Simulation summary

With PBEsol ΔSCF on r²SCAN+rVV10 geometries, we obtain for an N atom (bonded to Ru of the surface) of reacted NF3 (split into N (on Ru) and 3 × F (on Ru)) on pristine Ru(0001) (adsorbate coverage of 0.99 per nm²) (remark: not checked against measurements; other products may be lower) a core-level N 1s binding-energy shift (relative to N bonded to 3 F in gaseous NF3, after adding the adsorbate-free surface's work function) of -11.88 eV.

Calculations on Li2AuBi in F-43m (r2SCAN structure) with r²SCAN+SOC + Boltzmann transport with a constant relaxation time (remark: the same calculation in r2SCAN missed its lab check on Hall coefficients for a constant mean free path; the lattice has imaginary phonons at 295 K in one or more functionals) yield an ordinary weak-field Hall coefficient at 295 K (negative if electron-like) of -42.8 ×10⁻¹⁰ m³/C.

Calculations on MoCl5 adsorbed on a full inhibitor layer of bis(dimethylamino)dimethylsilane (bound by SiMe2(NMe2)2 + H* → SiC4H12N* + C2H7N; 2.3 per nm²), less one molecule per cell, on monoclinic ZrO$_{2}$($\bar{1}$11), hydroxylated (4.5 bridging OH per nm²) (simulation cell cross-section 1.33 nm²) with ωB97M-V//r²SCAN+rVV10 (remark: not checked against measurements; includes a rearrangement of the surface) yield a molecular adsorption energy (negative if bound) of -3.94 eV.

With r2SCAN, we obtain for ruthenium monosilicide (RuSi) in Pm$\bar{3}$m (stretched along [111], otherwise unconstrained) (remark: past the first instability in r2SCAN) a strain energy (at 25% tensile strain) of 284.3 meV/atom, a strain energy (at 27.5% tensile strain) of 320.1 meV/atom, a strain energy (at 30% tensile strain) of 355.3 meV/atom and a strain energy (at 32.5% tensile strain) of 389.6 meV/atom.

With r²SCAN+rVV10, we obtain for the band of the Ge-Cl stretch of Cl bonded to Ge (one mode per cell) at the reacting site before the step SiCl2(g) + Cl* → SiCl3* (at a surface Ge atom next to Si) on Si(001)-(2×1):Cl surface (supercell cross-section 2.4 nm²) a harmonic wavenumber of 399 cm-1.

With collision-limit rate theory on ωB97M-V//ωB97X-D3(BJ), we obtain for AlF$_{3}$ + N$_{2}$H$_{4}$ → Al(NH$_{2}$NH)F$_{2}$ + HF (gas-phase protonolysis) (remark: this method missed its lab check on rates; no saddle was found, and the real rate may be far lower; the pair may be trapped as a complex) a log10 of an upper bound on the rate constant in cm³ molecule⁻¹ s⁻¹ (100 °C, high-pressure limit) of -18.7, a log10 of an upper bound on the rate constant in cm³ molecule⁻¹ s⁻¹ (200 °C, high-pressure limit) of -16.7, a log10 of an upper bound on the rate constant in cm³ molecule⁻¹ s⁻¹ (300 °C, high-pressure limit) of -15.4 and a log10 of an upper bound on the rate constant in cm³ molecule⁻¹ s⁻¹ (400 °C, high-pressure limit) of -14.4.

With HSE06, we obtain for an interstitial H atom (H$_{i}$) in disilicon dinitride oxide (Si$_{2}$N$_{2}$O) in Cmc2$_{1}$ (overall spin moment 0 μB when the defect charge is +1, 1 μB when it is 0) (remark: a lower electronic state was found; one charge is never the lowest (negative U); one vibration describes it poorly; from an extrapolated curve; such values missed their lab check) a Huang Rhys factor (charge 0, from the geometry of charge +1) of 49.

With r2SCAN, we obtain for a Zn atom (bonded to 5 O; 2.58 Å from the defect) at an O vacancy holding two H (charge 0; as two H on metals; the missing O was bonded to 4 In; nearest metals In at 2.1 Å, In at 2.2 Å, In at 2.2 Å, In at 2.3 Å and Zn at 3.5 Å) in amorphous In-Zn oxide (In:Zn = 1:1) (remark: not checked against measurements; a learned potential made the glass; with the core hole its sign may differ) an initial-state Zn 1s binding-energy shift (relative to its element's mean in the defect-free film) of -0.25 eV and an initial-state Zn 1s binding-energy shift (relative to the same atom without the defect) of -0.01 eV.